First-principles data

At the B2GP-PLYP-D3(BJ)//ωB97X-D3(BJ) level, the gas-phase dissociation Si2H5 → SiH2 + SiH3 (remark: not checked against measurements) shows a D_0 of 2.46 eV. According to r2SCAN-D4//ωB97X-D3(BJ), the Ru(C₂H₄)(CO)₃ + CO dissociation channel of the isolated Ru(C₂H₄)(CO)₄ molecule (remark: not checked against measurements) has a D_0 of 1.53 eV. At the r2SCAN-D4//ωB97X-D3(BJ) level, the gas-phase dissociation NbF → Nb + F (remark: not checked against measurements) shows a D_0 of 5.84 eV. At the r2SCAN-D4//ωB97X-D3(BJ) level, the gas-phase dissociation SiEt2Cl → SiEt2 + Cl (remark: not checked against measurements) shows a D_0 of 4.12 eV.